Calculated properties

Within r2SCAN+rVV10, the (001) face of MgAl2Te4 (space group I-4) (a half-occupied layer of Al termination above 2 Te, from the bulk band edges) is found to have an electron affinity of 4.08 eV.
Within r2SCAN+rVV10 with HSE06 band edges, the V_Sn defect in AgCuZnSnTe4 (space group I-4) (in the growth regime where the defect forms most readily) is found to have a formation energy with Fermi level in mid gap of 2.32 eV.
Within r2SCAN+rVV10, the (0001) face of AgScP2Se6 (space group P-31c) (3 Se termination above P, from the bulk band edges) is found to have an electron affinity of 4.12 eV.
Within r2SCAN, the (100) face of spinel MgRh2O4 (space group Fd-3m) (a half-occupied layer of Mg termination above 2 O, from the bulk band edges) is found to have an electron affinity of 2.95 eV.
Within r2SCAN, the (110) face of BaGe2F6 (space group C2/c) (F termination above Ba, from the bulk band edges) is found to have an ionization potential of 6.07 eV.
Within r2SCAN, the (001) face of TaCrP (space group Pnma) (Cr termination above P) is found to have an outer atoms move out from slab middle (Cr) of 0.11 Å.
niobium(IV) sulfide (space group P1) (layer: kind 1 of 3) was studied in r2SCAN+rVV10, where its layer thickness between outermost nuclei equals 3.05 Å, its layer strain when freed equals 0.5 %, its layer spacing in the crystal equals 6.09 Å and its shortest contact between layers equals 3.55 Å.
Diffusion of the S_O-V_O complex in monoclinic zirconium(IV) oxide (doubly positive) was studied in r2SCAN (remark: this method missed its lab check), where its migration barrier (within the (1 0 0) plane) equals 2.34 eV.